Simulation summary

compound & symmetry & method & remark & ions' part of the Pockels coefficient (r63) [pm/V] & ions' part of the Pockels coefficient (r41) [pm/V] \\
\hline
Zn₂SnS₄ & #121 & DFT-r2SCAN & signs depend on the cell's orientation & 0.73 & 0.52 \\